DFT results

AsCaISr (space group Pmm2); DFT (PBEsol); CBM effective mass: 0.27 m₀
S₄SeZn₅ (space group R3m); LAK; CBM effective mass: 0.21 m₀
Pb₂SnI₆ (lead tin iodide) (space group P3m1); MS2; CBM effective mass: 0.40 m₀
InS₃Sb (space group C2/m); TPSS; CBM effective mass: 0.37 m₀
Pb₂YNbO₆ (lead yttrium niobium oxide) (space group Fm3̄m); DFT (PBE); CBM effective mass: 0.28 m₀
rh-indium oxide, uniaxially strained by +3% along [0001], zero transverse strain; DFT (PBEsol); CBM effective mass: 0.14 m₀ [lab value: unstrained In2O3 (cubic, Ia-3): electron mass = 0.3 m_e]
calcite-type gallium borate (space group R3̄c), biaxially strained by +2% in the (101̄0) plane; mBJ; CBM effective mass: 0.55 m₀
Ga₂AlN₃ (gallium aluminum nitride) (space group P3̄m1), at a pressure of 8 GPa; DFT-LDA; CBM effective mass: 0.29 m₀
MgAl₂HfO₆ (magnesium aluminum hafnium oxide) (space group P4/mmm), at a pressure of 6 GPa; DFT (PBE); CBM effective mass: 0.36 m₀
La3LuO6 (space group Pm); DFT (PBE) (remark: doubtful); CBM effective mass: 2.62 m₀
B₃NP₂ (space group Imm2); DFT (PBEsol); CBM effective mass: 0.38 m₀
Sr2PbTi3O9 (space group P4/mmm), at 16 GPa; DFT (r2SCAN); CBM effective mass: 0.61 m₀
S₃Se₂Zn₅ (space group Cm), [001] axis strained uniaxially by +2%; DFT (PBE); CBM effective mass: 0.13 m₀
ScZnInC₂ (scandium zinc indium carbide) (space group P4̄m2); DFT (PBEsol) (remark: doubtful: the gap is so narrow that the bands may be inverted); CBM effective mass: 0.20 m₀
GeSc2Se2Te2 (space group I-4m2), +1% biaxial strain in the (001) plane; mBJ; CBM effective mass: 0.57 m₀
Si2C3 (space group I-4m2), +2.4% uniaxial strain along [001]; DFT (r2SCAN); CBM effective mass: 0.37 m₀